orthorhombic RuSrS₃ (space group Pnma); MACE-MPA-0 (machine-learned potential); shear modulus (Hill average): 20.39 GPa; Young's modulus (Hill average): 56.08 GPa; Poisson's ratio (Hill average): 0.375; longitudinal speed of sound in a polycrystal: 4.669 km/s; transverse speed of sound in a polycrystal: 2.086 km/s; elastic Debye temperature: 257.3 K
monoclinic SnAlBa₂P (space group P2₁/m); SG4 (remark: doubtful: differences from other cells or methods may come from unequal k-meshes, smearings or other settings); shear modulus (Hill average): 14.34 GPa; Young's modulus (Hill average): 35.57 GPa
tetragonal CoFeZr₂ (space group P4/mmm); EAM (force field); shear modulus (Hill average): 49.44 GPa; Young's modulus (Hill average): 132.6 GPa; elastic constant C11: 168.3 GPa; elastic constant C12: 123.8 GPa; elastic constant C13: 123.8 GPa; elastic constant C33: 168.8 GPa
monoclinic Ni₆Co₃Cu₅ (space group Cm); PET-OMat-S (machine-learned potential); shear modulus (Hill average): 70.55 GPa; Young's modulus (Hill average): 187.1 GPa; Poisson's ratio (Hill average): 0.326; longitudinal speed of sound in a polycrystal: 5.506 km/s; transverse speed of sound in a polycrystal: 2.799 km/s; elastic Debye temperature: 418.0 K
Ba3Al2GeSi (space group C2/c); PET-OMat-S (machine-learned potential); shear modulus (Hill average): 18.77 GPa; Young's modulus (Hill average): 47.31 GPa; highest zone-centre vibration of the computed cell: 355.4 cm⁻¹; energy relative to the Imm2 order: 0.018 meV/atom; Poisson's ratio (Hill average): 0.260; longitudinal speed of sound in a polycrystal: 3.719 km/s
CdCu3O4 (space group Pm-3n); SevenNet-l3i5 (machine-learned potential); shear modulus (Hill average): 43.92 GPa; Young's modulus (Hill average): 120.8 GPa; elastic constant C11: 245.5 GPa; elastic constant C12: 119.3 GPa; elastic constant C44: 34.34 GPa; Poisson's ratio (Hill average): 0.375
orthorhombic Ni₂Co₆Fe (space group Immm); MACE-MPA-0 (machine-learned potential); shear modulus (Hill average): 95.55 GPa; Young's modulus (Hill average): 245.6 GPa; Poisson's ratio (Hill average): 0.285; longitudinal speed of sound in a polycrystal: 6.014 km/s; transverse speed of sound in a polycrystal: 3.296 km/s; elastic Debye temperature: 491.2 K
cubic HgGeH₆ (space group Fm-3m); SevenNet-l3i5 (machine-learned potential); shear modulus (Hill average): 19.06 GPa; Young's modulus (Hill average): 50.78 GPa; Poisson's ratio (Hill average): 0.332; longitudinal speed of sound in a polycrystal: 3.889 km/s; transverse speed of sound in a polycrystal: 1.952 km/s; elastic Debye temperature: 288.0 K
Pb3TeSeI2 (space group Cm); SevenNet-0 (machine-learned potential); shear modulus (Hill average): 7.00 GPa; Young's modulus (Hill average): 17.09 GPa; Poisson's ratio (Hill average): 0.221; longitudinal speed of sound in a polycrystal: 1.753 km/s; transverse speed of sound in a polycrystal: 1.050 km/s; elastic Debye temperature: 100.8 K
PbAuF5 (space group P-1); DFT (PBEsol); shear modulus (Hill average): 7.70 GPa; Young's modulus (Hill average): 18.66 GPa; Poisson's ratio (Hill average): 0.212; longitudinal speed of sound in a polycrystal: 1.912 km/s; transverse speed of sound in a polycrystal: 1.157 km/s
MnFe4Co2Ni (space group I4/mmm); DFT (PBEsol); shear modulus (Hill average): 81.98 GPa; Young's modulus (Hill average): 216.3 GPa; elastic constant C11: 249.5 GPa; elastic constant C12: 180.2 GPa; elastic constant C13: 168.1 GPa; elastic constant C33: 260.8 GPa
trigonal ordered Al₀.₅In₀.₅CrO₄ (space group P-3m1), lattice fixed to that of ScInCr₂O₈; r2SCAN meta-GGA; shear modulus (Hill average): 19.67 GPa; Young's modulus (Hill average): 47.08 GPa; elastic constant C11: 115.2 GPa; elastic constant C12: 34.51 GPa; elastic constant C13: 3.21 GPa
tetragonal AuNi₂CrN (space group P4/mmm); r2SCAN meta-GGA (remark: not the ground state; doubtful); shear modulus (Hill average): 74.56 GPa; Young's modulus (Hill average): 199.0 GPa; elastic constant C11: 311.9 GPa; elastic constant C12: 157.7 GPa; elastic constant C13: 126.6 GPa; elastic constant C33: 355.6 GPa
CaZnPH (space group P63mc); SevenNet-l3i5 (machine-learned potential); shear modulus (Hill average): 35.58 GPa; Young's modulus (Hill average): 89.75 GPa; elastic constant C11: 119.2 GPa; elastic constant C12: 42.41 GPa; elastic constant C13: 37.79 GPa; elastic constant C33: 94.01 GPa
TaAlW2Mo2 (space group I4/mmm); EAM (force field); shear modulus (Hill average): 88.89 GPa; Young's modulus (Hill average): 235.3 GPa; elastic constant C11: 345.9 GPa; elastic constant C12: 150.0 GPa; elastic constant C13: 168.1 GPa; elastic constant C33: 332.3 GPa
RhPt3Pd2 (space group P4/mmm); MACE-MPA-0 (machine-learned potential); shear modulus (Hill average): 71.81 GPa; Young's modulus (Hill average): 194.1 GPa; elastic constant C11: 349.4 GPa; elastic constant C12: 126.5 GPa; elastic constant C13: 183.7 GPa; elastic constant C33: 273.4 GPa
hexagonal Ag₂Ni₇ (space group P-62m), lattice fixed to that of Ni₇Cu₂; EAM (force field); shear modulus (Hill average): 32.75 GPa; Young's modulus (Hill average): 93.33 GPa; elastic constant C11: 284.0 GPa; elastic constant C12: 200.0 GPa; elastic constant C13: 126.4 GPa; elastic constant C33: 392.4 GPa
ScSb (space group P213); DFT (PBEsol); shear modulus (Hill average): 39.59 GPa; Young's modulus (Hill average): 101.3 GPa; elastic constant C11: 149.9 GPa; elastic constant C12: 39.58 GPa; elastic constant C44: 31.64 GPa; Poisson's ratio (Hill average): 0.279
cubic Co₄FeTi (space group F-43m); MACE-MPA-0 (machine-learned potential); shear modulus (Hill average): 73.29 GPa; Young's modulus (Hill average): 196.8 GPa; elastic constant C11: 283.0 GPa; elastic constant C12: 171.5 GPa; elastic constant C44: 88.03 GPa; Poisson's ratio (Hill average): 0.343
Na2H4GaO4Cl (space group P4/nmm); MACE-MPA-0+D3(BJ) (machine-learned potential); shear modulus (Hill average): 13.41 GPa; Young's modulus (Hill average): 34.97 GPa; elastic constant C11: 40.20 GPa; elastic constant C12: 20.11 GPa; elastic constant C13: 25.02 GPa; elastic constant C33: 49.56 GPa
tetragonal Al₄NiCr₃ (space group P4/mmm); PET-OMat-S (machine-learned potential); shear modulus (Hill average): 71.69 GPa; Young's modulus (Hill average): 179.6 GPa; elastic constant C11: 180.4 GPa; elastic constant C12: 81.91 GPa; elastic constant C13: 100.6 GPa; elastic constant C33: 161.8 GPa
rhombohedral Tl₂Hf₅N₃ (space group R-3m); PET-OMat-S (machine-learned potential); shear modulus (Hill average): 76.75 GPa; Young's modulus (Hill average): 196.9 GPa; elastic constant C11: 262.9 GPa; elastic constant C12: 86.88 GPa; elastic constant C13: 112.4 GPa; elastic constant C33: 210.3 GPa
hexagonal Sr₉Te₂SeC₉ (space group P-62m); SevenNet-l3i5 (machine-learned potential); shear modulus (Hill average): 19.64 GPa; Young's modulus (Hill average): 51.73 GPa; elastic constant C11: 78.22 GPa; elastic constant C12: 54.19 GPa; elastic constant C13: 18.47 GPa; elastic constant C33: 88.26 GPa
ZnY2Pd3 (space group P4/mmm); PET-OMat-S (machine-learned potential); shear modulus (Hill average): 30.24 GPa; Young's modulus (Hill average): 81.95 GPa; elastic constant C11: 123.8 GPa; elastic constant C12: 74.99 GPa; elastic constant C13: 80.31 GPa; elastic constant C33: 129.8 GPa